| Compound | Case | Theory | net Bader charge of the reacting W atom at the TS [e] | net Bader charge of the reacting C atom at the TS [e] | net Bader charge of the reacting H atom at the TS [e] |
|---|---|---|---|---|---|
| bare W(110) | reaction HfCp(NMe2)3 → C11H22HfN3* + H* (by C-H scission; HfCp(NMe2)3 = (cyclopentadienyl)tris(dimethylamido)hafnium) at a full inhibitor layer of acetylacetone (enol) (bound by Hacac → C5H7O2* + ½ H2; 2.7 per nm²), less one molecule per cell,, 1.48 nm² cell | r²SCAN+rVV10 | 0.48 | -0.53 | -0.07 |